First-principles data

Within r2SCAN, Ca2Cu2Sn3 in Cmcm is found to have a plasma frequency of 3.79 eV, a rms Fermi velocity of 6.03 ×10⁵ m/s, a resistivity times mean free path of 22.2 ×10⁻¹⁶ Ω m², a lowest plasma frequency of 2.66 eV, a highest plasma frequency of 4.52 eV and a resistivity times mean free path along best axis of 15.2 ×10⁻¹⁶ Ω m².
cubic ScIrPtSn in #216 was studied in r2SCAN, where its states at Fermi level with spin-orbit coupling equals 0.57 per eV per atom.
cubic Sc12Co6Ag in #204 was studied in r2SCAN, where its states at the Fermi level per eV per atom of its element (Sc 3d) equals 0.68, its states at the Fermi level per eV per atom of its element (Co 3d) equals 0.48 and its states at the Fermi level per eV per atom of its element (Ag 4d) equals 0.021.
Within GW (G0W0 from r2SCAN), brownmillerite-type Sr2MnGaO5 is found to have a computed band gap of 2.8 eV.
Within r2SCAN, cubic Li3VSe4 in #215 is found to have a r2SCAN gap without the coupling of 1.70 eV.
Within r2SCAN+rVV10, triclinic C11H9ClN2O2 in #2 is found to have a mean Bader basin volume (C) of 9.5 Å³, a mean Bader basin volume (H) of 5.5 Å³, a mean Bader basin volume (O) of 15.9 Å³, a mean Bader basin volume (N) of 16.3 Å³ and a mean Bader basin volume (Cl) of 31.5 Å³.
Within r2SCAN, orthorhombic BaLaAg5Al5 in #47 is found to have a mean Bader basin volume (Ba) of 25.1 Å³, a mean Bader basin volume (La) of 23.2 Å³, a mean Bader basin volume (Ag) of 23.0 Å³ and a mean Bader basin volume (Al) of 17.3 Å³.
Ca6Mg5Ag in Cmmm was studied in r2SCAN, where its reflectance (450 nm) equals 56 %, its reflectance (550 nm) equals 57 %, its reflectance (633 nm) equals 60 % and its reflectance (650 nm) equals 62 %.
Within r2SCAN, hexagonal Zr3Pt2AuZn3 in #189 is found to have a volume of 18 Å³/atom.
Within r2SCAN+rVV10, KNa2AuS2 in Pnnm is found to have a formation energy of -1.0 eV/atom.
orthorhombic Hf6NiIr5 in #71 was studied in r2SCAN, where its mean Bader basin volume (Hf) equals 12.6 Å³, its mean Bader basin volume (Ni) equals 16.5 Å³ and its mean Bader basin volume (Ir) equals 22.7 Å³.
Within r2SCAN+U, triclinic FePa(PO4)2 in #2 is found to have a density of 5.19 g/cm³.
Within r2SCAN, tetragonal LaNiRhSbAs in #129 is found to have a sizes of spin moments (with spin-orbit coupling, Rh) of 0.28 μB and a net spin moment (with spin-orbit coupling) of 0.28 μB per formula unit.
monoclinic CsRbSiTeS2 in #12 was studied in r2SCAN+rVV10, where its band centre from the valence band top (filled shells, Te 5s) equals -9.80 eV, its electrons per atom (filled shells, Te 5p) equals 4.8, its band centre from the valence band top (filled shells, Te 5p) equals -1.02 eV, its electrons per atom (filled shells, S 3p) equals 4.9 and its band centre from the valence band top (filled shells, S 3p) equals -2.60 eV.
Within r2SCAN+rVV10, orthorhombic Ba2MnSe3 in #63 is found to have a mean Bader charge (Ba) of 1.45 e, a mean Bader charge (Mn) of 0.99 e and a mean Bader charge (Se) of -1.30 e.
orthorhombic Mg2GaPN4 in #31 was studied in GW (G0W0 from r2SCAN), where its computed band gap equals 4.6 eV.